Calculated properties

## low-density non-crystalline InGaZnO$_4$ (mass density 5.53 g/cm³), O atom (of a hydroxyl; neighbours In at 2.13 Å (which has 5 O), In at 2.16 Å (6 O); H at 0.982 Å; 0.98 Å from the defect) at interstitial H (charge -1; as a hydroxyl; nearest metals Zn at 2.3 Å, In at 2.5 Å, In at 2.6 Å, In at 3.0 Å and Ga at 3.5 Å)
HSE06 ΔSCF on r²SCAN geometries results
remark: a learned potential made the glass; metals trap two of the electrons, and in HSE06 such forms are almost never as stable as charge +1; includes a lasting rearrangement of the glass; without the cell's charged background, about 0.2 eV higher per unit of positive charge
E$_B$(O 1s) − ⟨E$_B$(O 1s, defect-free film)⟩: 0.48 eV

## α-quartz SiO$_2$, fluorine-germanium pair (F$_{O}$–Ge$_{Si}$), charge +1, atom: O with 1 Si at 1.65 Å and 1 Ge at 1.70 Å, 1.7 Å from the defect
r²SCAN ΔSCF results
remark: such values missed their lab check
O 1s core-level binding energy shift from the defect-free crystal: 1.40 eV
initial-state component of the oxygen 1s XPS chemical shift, referenced to the defect-free host: 1.91 eV
core-hole screening component of the oxygen 1s XPS chemical shift vs. the defect-free crystal: -0.51 eV